Simulation summary

Calculations on a fluorine interstitial defect in ordered Hf0.5Zr0.5O2 (Cmmm) with DD-RSH-CAM (remark: the guest may have taken a host atom's site) yield a d_min(F–Hf), q = +1 of 2.20 Å.